DFT results

| Crystal | Case | Method | CBM depth below vacuum [eV] |
|---|---|---|---|
| tin platinum telluride SnPtTe4 | nanosheet, in-plane strain: +3.6%, biaxial | RPBE | 4.85 |
| calcium cadmium chloride CaCdCl4 | nanosheet, uniaxially strained in-plane by -3%, normal to a shortest lattice vector | RPBE | 4.02 |